DFT results

crystal; case; functional; remark; thermodynamic threshold energy at 0 K [eV]
gas-phase CO⁺ formation via e⁻ + PtBr(CO)₂ → PtBr(CO) + CO⁺ + 2e⁻; -; CCSD(T)//ωB97X-D3(BJ); not checked against measurements; 15.01
gas-phase EI fragmentation pathway Mo(CO)(NH₃) + e⁻ → [Mo(CO)]⁺ + NH₃ + 2e⁻; -; CCSD(T)//ωB97X-D3(BJ); not checked against measurements; 7.47
gas-phase dissociative ionization e⁻ + InMe(OMe) → InMe + OCH3⁺ (rearranged) + 2 e⁻; -; B2GP-PLYP-D3(BJ)//ωB97X-D3(BJ); not checked against measurements; 9.02
gas-phase dissociative electron attachment e⁻ + SiCl2(py) → SiCl(py)⁻ + Cl; py: pyridine; ωB97M-V//ωB97X-D3(BJ); "not checked against measurements; spin-contaminated"; 3.34